{"formula": "C at the asymmetric 35.4° grain boundary (1 -4 1)/(-11 -4 5) (Σ27) in bcc Mo", "case": "lowest-energy solute arrangement identified, 6.33 per nm²", "xc": "r2SCAN", "remark": "not checked against measurements; the solute changed the boundary's structure", "segregation energy per solute, mean, from its most favourable site in bulk Mo (negative if bound) [eV]": -2.18}